First-principles data

S adsorbed on Al-terminated Al₃Ti(110), S coverage 1.4 atoms/nm², lowest-energy site by rev-vdW-DF2 -> largest shift in a host atom's position 0.23 Å, strain energy in the host matrix 0.28 eV
subsurface interstitial B under the Ni-terminated δ-Ni2Si(100) surface, axes b < a < c, 1.9 B atoms/nm², most stable site 2.15 to 4.3 Å deep by rev-vdW-DF2 (remark: a host atom moved far off its site; metastable, as a structure with a displaced host atom lies lower) -> largest shift in a host atom's position 1.42 Å, strain energy in the host matrix 1.16 eV
H adatom on the mixed Si/Ti-terminated TiSi(210) surface, axes b < c < a, the most weakly bound atom of an adsorbed layer of 10.3 H atoms/nm² (10 per cell), with the others left on the surface, most stable site by rev-vdW-DF2 -> largest H-induced displacement of a host atom (all H atoms in the cell combined) 0.26 Å, energy needed to deform the host lattice to accommodate all H atoms in the cell 0.73 eV
subsurface F_i in W(100), 1.2 F atoms/nm², lowest-energy site within 2.15 Å below the surface by rev-vdW-DF2 -> largest shift in a host atom's position 1.05 Å, strain energy in the host matrix 2.73 eV
atomic nitrogen occupying a subsurface interstice of the stepped Rh(211) facet, most favorable subsurface site in the top 2.15 Å for the most weakly adsorbed atom at a coverage of 9.9 N atoms per nm² (7 per supercell), the rest left on the surface by rev-vdW-DF2 (remark: a whole plane shifted sideways, so it may depend on the slab's size) -> largest N-induced displacement of a host atom (all N atoms in the cell combined) 0.97 Å, energy needed to deform the host lattice to accommodate all N atoms in the cell 3.77 eV
adsorbed O atom on the Ru(10-10) surface, least strongly bound atom of the O adlayer (4.3 nm⁻², 3 per cell), lowest-energy site, other adatoms remaining on the surface by rev-vdW-DF2 -> largest O-induced displacement of a host atom (all O atoms in the cell combined) 0.14 Å, energy needed to deform the host lattice to accommodate all O atoms in the cell 0.27 eV
subsurface interstitial N under the Ni/Si-terminated NiSi(010) surface, axes b < a < c, the most weakly bound atom of an adsorbed layer of 5.2 N atoms/nm² (3 per cell), with the others left on the surface, most stable site 2.15 to 4.3 Å deep by rev-vdW-DF2 -> largest N-induced displacement of a host atom (all N atoms in the cell combined) 0.54 Å, energy needed to deform the host lattice to accommodate all N atoms in the cell 1.66 eV